Calculated properties

an N dangling bond (backed by two Si) with O in place of the N near the interface of SiO2 on Si3N4 (z = 0.4 Å into amorphous Si₃N₄, with z = 0 at interface 1) was studied in HSE06 (remark: one site in one model; not checked against measurements), where its defect passivation energy versus isolated O₂ and N₂ molecules, negative if exothermic, EF at mid-gap of amorphous Si₃N₄ equals -3.79 eV.